[r2SCAN] HfNiPdIn (F-43m): bare Drude plasma energy = 4.45 eV, lowest plasmon energy ħω_pl = 13.60 eV, total solar absorptance of an opaque surface = 45 %, visible transmittance T_vis at a film thickness of 10 nm = 38 %, interband ε_2 averaged over 800–2500 nm = 31
[r2SCAN] Ca3In2Ge4 (C2/m): bare Drude plasma energy = 1.60 eV, lowest principal unscreened plasma frequency = 0.70 eV, lowest plasmon energy ħω_pl = 13.21 eV, total solar absorptance of an opaque surface = 48 %, visible transmittance T_vis at a film thickness of 10 nm = 20 %, spectral width of the hyperbolic regime = 0.00 eV
[r2SCAN] NaLi2In6 (Immm): bare Drude plasma energy = 4.84 eV, lowest principal unscreened plasma frequency = 2.78 eV, lowest plasmon energy ħω_pl = 11.15 eV, total solar absorptance of an opaque surface = 34 %, visible transmittance T_vis at a film thickness of 10 nm = 11 %, spectral width of the hyperbolic regime = 0.21 eV
[r2SCAN] CaAu₁₁Ga (C2/m): bare Drude plasma energy = 5.29 eV, lowest principal unscreened plasma frequency = 4.65 eV, localized surface plasmon resonance quality factor −ε_1/ε_2 at 633 nm = 1.1, total solar absorptance of an opaque surface = 29 %, visible transmittance T_vis at a film thickness of 10 nm = 37 %, spectral width of the hyperbolic regime = 0.00 eV